Computed values

Formula, Space group, System, Theory, Remark, Result
the reaction Al(CH3)2ClI* → Al(CH3)ClI* + CH3* on Al-terminated γ-TiAl(110), -, -, rev-vdW-DF2, this method missed its lab check, reaction barrier measured from the adsorbed reactant 1.15 eV
cyclo-CH₂CH₂CH₂CH₂CH₂_ads at the Ru(10-11) surface, -, -, optB88-vdW//rev-vdW-DF2, the same calculation in rev-vdW-DF2 missed its lab check, adsorption energy E_ads (negative = bound) -0.75 eV; formation energy ΔE_f with respect to gaseous CH₄ and H₂ 2.73 eV
the reaction SiH3SiH2* → SiH3* + SiH2* on Co/Si-terminated CoSi2(110), -, -, rev-vdW-DF2, "the barrier may be far too high, as the path may not begin at the reactant's lowest pose; an earlier saddle may be higher", "stretched Si–Si distance of the dissociating bond in the transition state 3.38 Å; ν_imag of the transition state (magnitude, slab frozen) 93 cm^-1; net charge on the adsorbate at the saddle point (Bader partitioning) 0.28 e; ZPE difference between transition state and initial state 0.03 eV"
"methylated a-SiO₂ representing SiOCH, with surface densities of 2.8 nm⁻² for Si-CH₃ and 1.4 nm⁻² for OH", -, "H2O adsorbed on a full inhibitor layer of acetic acid (bound by AcOH + OH* → C2H3O2* + H2O; 0.7 per nm²), 10 Pa gas pressure, 1.45 nm² cell", transition-state theory on optB88-vdW//r²SCAN+rVV10, r2SCAN+rVV10 missed its lab check on layers' densities and losses; one patch of a glass that a learned potential made; the slab may have a lower form, "log10 of the equilibrium fractional coverage by the intact molecule at 250 °C, ignoring reactions -6.4"
zinc-blende AsIn, -, "H atom occupying an As lattice site, relaxed off-site H, interstitial–vacancy-like configuration, defect charge +2", hybrid DFT (HSE06), -, minimum principal value of the onsite force-constant tensor Φ_ii of the hydrogen atom 1.3 eV/Å²; H self-force constant in the principal direction of intermediate stiffness 1.6 eV/Å²; largest eigenvalue of the on-site force-constant matrix of H 2.0 eV/Å²
amorphous indium zinc oxide with an atomic In:Zn ratio of 1:2, -, "Zn atom (bonded to 5 O at 2.02 to 2.18 Å), pristine, quenched model 1", DFT (r2SCAN), such values missed their lab check; a learned potential made the glass, nuclear quadrupole coupling constant C_Q of ⁶⁷Zn 15.6 MHz; electric-field-gradient (EFG) asymmetry η 0.24
CaF2, Fm-3m, "(311) surface, fluorite-type structure, 16.4 Å slab, relaxed in the 1×1 cell, a corrugated cut whose sides interlock by 0.82 Å, with F outermost on both sides, for the F atom 2.43 Å below the outermost atom", DFT (r2SCAN), -, out-of-plane displacement Δz from the bulk site (positive outward) -0.12 Å; lateral displacement relative to the bulk-terminated position 0.08 Å; Bader effective charge Q -0.84 e; shortest fluorine-calcium distance 2.232 Å
"ZnO (hexagonal, P63mc) with 2.78% Lu occupancy on the Zn site (1.2×10²¹ cm⁻³)", -, "periodic charge-neutral doping, pristine r2SCAN lattice constants, SOC not included", TASK on r²SCAN geometries, not checked against measurements, "ΔE_VBM (doped minus undoped, host cores aligned) -0.019 eV; unfolded weight at the valence band edge E_v 90 %; Lu-projected weight of the valence-band edge 0.1 %; shift of the conduction band minimum on doping, referenced to the host atomic cores -0.035 eV; retained spectral weight at the conduction band minimum (CBM) 99 %; atom-projected weight of Lu at the conduction band edge E_C 1.7 %"
HF attack on a SiH(GeH₃)(OH)-GeH₃ cluster representing SiGe with Si–Ge bond rupture in aqueous medium, -, "associative attack at 1 molar etchant, with 3 more water molecules included explicitly", ωB97M-V/SMD//B3LYP-D4, this method missed its lab check, "G(reactant complex) − G(separated reactants) at 25 °C 16.3 kJ/mol; free energy of activation from the separated reactants to the first transition state at 25 °C (Si–F bond formation with 2 hydrogen transfers) 55.6 kJ/mol; G_rel of the 1st intermediate (adduct, T = 25 °C, referenced to separated reactants) 53.7 kJ/mol; Gibbs energy of the Si–Ge cleavage transition state (TS2) at 25 °C measured from the reactants at infinite separation 64.8 kJ/mol; G(INT2) − G(separated reactants) at 25 °C (bond broken, new group on the center) 52.8 kJ/mol; Gibbs free energy of the product complex relative to the separated reactants at 25 °C -82.6 kJ/mol"
a-InGaZnO₄ model prepared by cooling at 3 K/ps, -, "Zn atom (bonded to 4 O; 2.07 Å from the defect) at an O vacancy (charge +2; the missing O was bonded to 1 In, 1 Ga and 2 Zn; nearest metals Zn at 2.1 Å, In at 2.2 Å, Zn at 2.3 Å, Ga at 2.6 Å and Ga at 3.6 Å)", DFT (r2SCAN), such values missed their lab check; a learned potential made the glass; includes a lasting rearrangement of the glass, nuclear quadrupole coupling constant C_Q of ⁶⁷Zn -22.2 MHz; electric-field-gradient (EFG) asymmetry η 0.59
gaseous Ir(NMe2), -, name: (dimethylamido)iridium, PBE0-D3(BJ)//ωB97X-D3(BJ), not checked against measurements; a ground state's spin is unsure, ionization energy (adiabatic) 7.24 eV
4H-CSi, -, "antisite Si on the C sublattice, 4H polytype, charge 0, on the C site with 4 Si at 1.89 Å, atom: Si with 4 Si at 2.15 Å, part of the defect", HSE06 ΔSCF on r²SCAN geometries, such values missed their lab check; the frozen core may make Si's shifts 10 to 20% too large, Si 2p binding energy minus its site-averaged value in the defect-free lattice -3.11 eV
hydrogenated amorphous SiCN with 39 atomic percent hydrogen (simulated as Si₃₆N₂₂C₂₈H₅₄), -, "reaction Si-H + H2 → Si-H + H2 of one molecule with one Si-H bond, one representative site: d(Si–H) = 1.49 Å, attacked Si neighbors 1 H + 1 N + 2 C, leaving H neighbors 1 Si", r²SCAN+rVV10, not checked against measurements; the glass is a bond-switching model, relative energy ΔE of the reactant complex (free gas + empty glass = 0) 0.02 eV
"H-covered InP(110) at a coverage of 10.9 H atoms/nm², starting from the clean surface", -, cell area 1.47 nm², r²SCAN+rVV10, "a rebuilt layer, which a real surface needn't reach", "average Bader charge, before surface modification, on surface In atoms that receive 1 added H 0.87 e; mean Bader charge of surface In bonded to 1 added H, after modification 1.01 e; mean d(In–P) of intact back bonds, pre-modification, surface In receiving 1 added H 2.512 Å; mean interatomic distance along intact In–P back bonds in the modified surface, for surface In binding 1 added H 2.572 Å"
[Cu(H₂O)₆]²⁺ + C₅H₇O₂⁻ = [Cu(C₅H₇O₂)(H₂O)₄]⁺ + 2 H₂O (aqueous), -, "ligand, in any protonation state: acetylacetonate", ωB97M-V/SMD//B3LYP-D4 with no outer waters, this method missed its lab check; the method's mean absolute error on like measurements is 8.1 log units, decadic logarithm of the complexation constant at 25 °C 20.0; standard reaction Gibbs energy at 25 °C -114.1 kJ/mol
amorphous In-Ga-Zn oxide (In:Ga:Zn = 2:1:1), -, "In atom (bonded to 5 O at 2.02 to 2.23 Å), defect-free, quenched sample 6", HSE06 on r²SCAN geometries, "such values missed their lab check, which had only other elements; a learned potential made the glass", ¹¹⁵In quadrupole coupling C_Q (eQV_zz/h) 288 MHz
gas-phase DEA reaction CH₂FCHF₂ + e⁻ → CHF₂CH₂ + F⁻, -, "parent molecule: 1,1,2-trifluoroethane", ωB97M-V//ωB97X-D3(BJ), not checked against measurements, thermochemical threshold at 0 K 1.43 eV
gaseous GeF2(NH2)2⁺, -, "doublet, cation of: diaminodifluorogermane", ωB97X-D3(BJ), -, lowest Hirshfeld group spin population among the amido ligands 0.04; highest Hirshfeld fragment spin population among the amido ligands 0.92
splitting of gaseous PdI⁻ into a neutral palladium atom and a singly charged iodine anion, -, -, ωB97M-V//ωB97X-D3(BJ), "not checked against measurements; includes a large, rough spin-orbit shift", ΔE of dissociation at 0 K 1.14 eV
"one Rh atom on a free-standing 1H-WS₂ sheet with a WS3 vacancy complex cut from the top side, three S neighbours of the missing W being absent", -, -, RPBE on r²SCAN+rVV10 geometries, not checked against measurements; leaving the opening costs more, "energy barrier for penetration through the sheet from above, measured from the landing site 1.15 eV; bottom-to-top penetration barrier (E_b) from the as-landed adsorbed state 1.15 eV"
wurtzite GaN co-doped with Ca (16.7% of cation sites) and Ti (16.7% of cation sites), -, "(0001) layer biaxially strained by +2%, one Ga₃₂Ca₈Ti₈N₄₈ quasirandom cell, no configurational averaging", r²SCAN+rVV10, not checked against measurements, c-axis longitudinal acoustic velocity with piezoelectric stiffening 6.85 km s⁻¹
polar orthorhombic (Pca21) ZrO2 with Lu on 12.5% of the cation sites and Nb on 12.5% of the cation sites, -, "stress-free, one quasi-random Zr24Lu4Nb4O64 cell, single domain, axis 1 the long one and 3 along the polarization as counted from fluorite", DFT (LDA), not checked against measurements, elastic stiffness C11 380 GPa; elastic stiffness C22 379 GPa; elastic stiffness C33 357 GPa; elastic stiffness C23 128 GPa; elastic stiffness C13 120 GPa; elastic stiffness C12 155 GPa
amorphous In-Ga oxide (In:Ga = 2:1), -, "In atom (bonded to 6 O at 2.10 to 2.29 Å), defect-free, quenched sample 2", r²SCAN with semicore states, "such values missed their lab check, which had only other elements; a learned potential made the glass; the sign means little, as η is near 1", ¹¹⁵In quadrupole coupling C_Q (eQV_zz/h) 151 MHz
β-Ga₂O₃, #12, "Se atom occupying an O lattice site, 4i Wyckoff site, 3 Ga neighbours, mean distance 1.91 Å", hybrid DFT (HSE06), the host's gap may be too narrow, E(4+/2+) - E_VBM 1.25 eV; E_CBM - E(4+/2+) 2.97 eV; E(2+/0) - E_VBM 1.70 eV; E_CBM - E(2+/0) 2.53 eV